Calculated properties

Q: What does DFT-PBE give for L1₁-ordered PtCu (remark: doubtful)?
A: The density of states within about 0.2 eV of the Fermi level is 0.438 states/eV per atom.

Q: What does DFT (LDA) give for CaMn2Se3 (P-3m1) (remark: not the ground state)?
A: The density of states within about 0.2 eV of the Fermi level is 0.512 states/eV per atom, the spin polarisation near the Fermi level is 27.17 % and the largest spin moment on one atom is 4.163 μB.

Q: What does rev-vdW-DF2 give for NbMoS4 (P-6m2)?
A: The density of states within about 0.2 eV of the Fermi level is 0.432 states/eV per atom.

Q: What does r²SCAN+rVV10 give for PtNi3Al4 (P4/mmm)?
A: The density of states within about 0.2 eV of the Fermi level is 0.379 states/eV per atom.

Task: estimate the DFT-PBE result for body-centered cubic elemental sodium.
Answer: density of states within about 0.2 eV of the Fermi level 0.457 states/eV per atom, mean Fermi velocity 10.87 10⁵ m/s, Drude plasma energy (mean over directions) 5.952 eV and resistivity times mean free path, ρλ (mean over directions) 14.29 10⁻¹⁶ Ω m²
Measurements on Na (Im-3m) find a plasma energy of 5.91 eV (from optical plasma edge, core polarisation neglected).

Task: estimate the DFT-PBEsol result for NbTlAlAs2 (P-4m2).
Answer: density of states within about 0.2 eV of the Fermi level 0.439 states/eV per atom

Q: What does DFT (LDA) give for NbAl2 (I4/mmm) (at 9 GPa)?
A: The density of states within about 0.2 eV of the Fermi level is 0.677 states/eV per atom and the mean Fermi velocity is 4.667 10⁵ m/s.

Q: What does DFT (LDA) give for CdAg (Pm-3m) (on the lattice of MgAg)?
A: The density of states within about 0.2 eV of the Fermi level is 0.238 states/eV per atom, the mean Fermi velocity is 14.89 10⁵ m/s, the shear modulus (Hill average) is 25.13 GPa, the Young's modulus (Hill average) is 70.92 GPa, the elastic constant C11 is 135.9 GPa and the elastic constant C12 is 131.0 GPa.

Task: estimate the DFT-PBEsol result for AuAg2Sn (Ama2).
Answer: density of states within about 0.2 eV of the Fermi level 0.271 states/eV per atom

Task: estimate the BLYP result for RuVO4 (Cmmm).
Answer: density of states within about 0.2 eV of the Fermi level 0.569 states/eV per atom

Q: What does PW91 give for LaOs3Si2 (P6/mmm) (remark: doubtful)?
A: The density of states within about 0.2 eV of the Fermi level is 0.880 states/eV per atom.

Q: What does r²SCAN+rVV10 give for MoReSe4 (P-6m2)?
A: The density of states within about 0.2 eV of the Fermi level is 0.372 states/eV per atom, the spin polarisation near the Fermi level is 78.83 % and the largest spin moment on one atom is 0.921 μB.

Task: estimate the DFT-PBE result for barium monogermanide (Cmcm).
Answer: density of states within about 0.2 eV of the Fermi level 0.335 states/eV per atom

Task: estimate the DFT-PBE result for MoPtSe2Te2 (P3m1) (remark: doubtful).
Answer: density of states within about 0.2 eV of the Fermi level 0.274 states/eV per atom

Task: estimate the DFT-PBE result for tellurium (Pm-3m) (+2.25% shear strain between [100] and [001]).
Answer: density of states within about 0.2 eV of the Fermi level 0.586 states/eV per atom, mean Fermi velocity 15.44 10⁵ m/s, energy relative to the unstrained cell 0.184 meV/atom and shear stress 0.103 GPa

Task: estimate the DFT-PBE result for TaNbC2 (P-3m1) (on the lattice of TaMoC2).
Answer: density of states within about 0.2 eV of the Fermi level 0.683 states/eV per atom and mean Fermi velocity 3.594 10⁵ m/s